formula; symmetry; method; result
Am4S7; P-42m, tetragonal; r2SCAN; "plasma energy 3.04 eV; RMS Fermi velocity 3.21 ×10⁵ m/s; ρ·λ 29.2 ×10⁻¹⁶ Ω m²; ω_p,min 0.99 eV; maximum plasma frequency 3.66 eV; ρ_0λ along the best axis 23.0 ×10⁻¹⁶ Ω m²"
SrMnGaP; P4/nmm, tetragonal; r2SCAN+rVV10; ρλ along the worst axis 189 ×10⁻¹⁶ Ω m²
Ho2RhSi3; P6_3/mmc, hexagonal; r2SCAN; average interband contribution to Im(ε) in the 800–2500 nm range 24
Ti2Si2AsSe; P4mm, tetragonal; r2SCAN; "main component V_zz of the EFG tensor at Si -3.64 ×10²¹ V/m²; Si quadrupolar asymmetry parameter η_Q 0.08; main component V_zz of the EFG tensor at As 8.42 ×10²¹ V/m²; As quadrupolar asymmetry parameter η_Q 0.00; magnitude of the As quadrupole coupling constant 63.3 MHz; As NQR frequency ν_NQR (highest line) 31.7 MHz"